Calculated properties

Ti3PbO7 (R-3m); HSE06 hybrid DFT; volume 11.3 Å³/atom
Ta2BiLaCa4O12 (P2_1); r2SCAN meta-GGA; volume 13.6 Å³/atom
TlCs2IBr2 (P-3m1); r2SCAN meta-GGA; volume 47.4 Å³/atom
Hf2CI2 (P-3m1); r2SCAN+D4; volume 22.6 Å³/atom
Rh3CrO6 (R-3); r2SCAN meta-GGA; volume 10.4 Å³/atom
Ta2Ti2SrBa2KO12 (P-4m2); r2SCAN meta-GGA; volume 12.8 Å³/atom
NpWO6 (P4/nmm); r2SCAN+U; volume 23.9 Å³/atom
GeSiBr (P-3m1); rev-vdW-DF2; volume 26.0 Å³/atom
Pb2SeS (R-3m); HSE06 hybrid DFT; volume 28.0 Å³/atom
Li3NiIr5Zn (Amm2); r2SCAN meta-GGA; volume 13.1 Å³/atom
CdHg2S3 (C2); r2SCAN meta-GGA; volume 24.4 Å³/atom
Al4OsRu (F222); HSE06 hybrid DFT; volume 13.7 Å³/atom